Calculations on an N atom (bonded to 3 H, and to Zr of the surface; donating an H bond to O) of intact adsorbed NH3 on hydroxylated monoclinic ZrO2(-111), with 4.5 bridging OH per nm² (coverage 0.75 per nm²) with r²SCAN ΔSCF on r²SCAN+rVV10 geometries (remark: not checked against measurements; a bond of the surface opens) yield a N 1s CLS relative to N coordinated to 3 H in an isolated NH3 molecule of -1.16 eV, a N 1s initial-state shift vs. N bound to 3 H in NH3(g) of 0.81 eV and a final-state contribution to the N 1s core-level shift relative to N bonded to 3 H in gas-phase NH3 of -1.97 eV.

With LAK on r²SCAN geometries, we obtain for a Zn atom (bonded to 5 O; 2.85 Å from the defect) at interstitial H (charge -1; as H on metal; nearest metals Zn at 1.9 Å, In at 2.0 Å, Zn at 2.1 Å, Zn at 2.8 Å and In at 3.3 Å) in indium zinc oxide (amorphous, 2 In per 1 Zn) (remark: such values missed their lab check; a learned potential made the glass; usually not the lowest form at this charge) a zinc-67 quadrupolar coupling C_Q of -23.8 MHz.